{"compound": "oxygen vacancy near the Al2O3/Al0.25Ga0.75N(0001) interface", "system": "amorphous Al2O3 on Al0.25Ga0.75N(0001) (Ga face), interface no. 1, 3.1 Å from the interface into the Al2O3, site with 3 Al nearest neighbours", "method": "DFT-HSE06", "remark": "one site in one model; a metastable level; not converged with the cell's size; a lower structure may be missing; this method missed its lab check; includes rebonding", "vertical charge transition level above the Al0.25Ga0.75N VBM (charge +1 → +2) [eV]": 0.69, "lattice relaxation energy following the vertical +1 → +2 transition [eV]": 2.70, "mass-weighted atomic displacement on charge capture or emission, ΔQ (+2/+1) [amu^½ Å]": 13.3}